DFT results

PBEsol run on monoclinic La2SrP2Cl2 (#9), -1% biaxial strain parallel to (001) finished: d_max from Cl to its first coordination shell = 3.831 Å, out-of-plane strain ε⊥ for the (001) orientation = 0.786 %